Crystal & Symmetry & Case & Method & Result \\
\hline
Be$_{3}$ZnSe$_{3}$Te & Pm & - & DFT (r2SCAN) & min. optical phonon freq. at Γ (imag. as negative) 60.15 cm-1 \\
TiS$_{3}$ & Cmcm & -1.5% biaxial strain in the (010) plane & r2SCAN+D3(BJ) & min. optical phonon freq. at Γ (imag. as negative) 64.83 cm-1 \\
Li$_{2}$NaInCl$_{6}$ & R3 & -1.6% biaxial strain in the (10-10) plane & DFT-PBEsol & min. optical phonon freq. at Γ (imag. as negative) 88.79 cm-1 \\
ZrTaSi & I4/mmm & +4.5% shear strain between [001] and [100] & HSE12 & min. optical phonon freq. at Γ (imag. as negative) 134.8 cm-1 \\
Mg$_{2}$SeTe & P3m1 & - & hybrid DFT (HSE06) & min. optical phonon freq. at Γ (imag. as negative) 50.67 cm-1 \\
Nb2Al & I4/mmm & - & DFT (r2SCAN) & min. optical phonon freq. at Γ (imag. as negative) 174.5 cm-1 \\
Ti$_{4}$ZrV$_{3}$C$_{4}$ & R3m & - & PET-OMAD-S (machine-learned potential) & min. optical phonon freq. at Γ (imag. as negative) 183.5 cm-1 \\
kesterite Ag2GeS4Zn & I-4 & same cell size and shape as Ag2ZnSiS4 & DFT-PBEsol & min. optical phonon freq. at Γ (imag. as negative) 19.10 cm-1 \\
Mg$_{3}$Pd$_{2}$CuGa$_{3}$ & P$\bar{6}$2m & - & PET-OMat-S (machine-learned potential) & min. optical phonon freq. at Γ (imag. as negative) 95.04 cm-1 \\
PbTaF$_{6}$ & R$\bar{3}$ & - & DFT-PBEsol & min. optical phonon freq. at Γ (imag. as negative) 51.15 cm-1 \\
V$_{3}$Mo$_{2}$ & R$\bar{3}$m & - & DFT (r2SCAN) & min. optical phonon freq. at Γ (imag. as negative) 206.0 cm-1 \\
Ba$_{2}$LaTaO$_{6}$ & R$\bar{3}$ & -3% biaxial strain in the (0001) plane & r2SCAN+D3(BJ)-ATM & min. optical phonon freq. at Γ (imag. as negative) -73.64 cm-1; average ε$_{∞}$ 4.319; static refractive index n(0) averaged over directions 2.078; double refraction (n$_{e}$ − n$_{o}$) -0.017 \\
Ta$_{7}$Mo & Cmmm & -2.4% biaxial strain in the (010) plane & EAM (force field) & min. optical phonon freq. at Γ (imag. as negative) 81.50 cm-1 \\
BaSr$_{2}$CaTe$_{4}$ & P2/m & - & DFT (r2SCAN) & min. optical phonon freq. at Γ (imag. as negative) 48.64 cm-1; average ε$_{∞}$ 5.484; static refractive index n(0) averaged over directions 2.342 \\
Y$_{2}$BiO$_{2}$ & I4/mmm & +4.5% uniaxial strain along [100], other dimensions held & DFT-PBEsol & min. optical phonon freq. at Γ (imag. as negative) 50.92 cm-1 \\
BaAl$_{2}$As$_{2}$ & R$\bar{3}$m & - & MACE-MPA-0 (machine-learned potential) & min. optical phonon freq. at Γ (imag. as negative) 88.14 cm-1 \\